crystal & space group & theory & remark & result \\
\hline
MgSbTe2Br & C2/m & mBEEF & - & directionally averaged hole effective mass (harmonic mean) 0.577 mₑ \\
cubic CrInCs$_{2}$Br$_{6}$ & Fm$\bar{3}$m & LDA & not the ground state & cell volume per atom 31 A^3/atom \\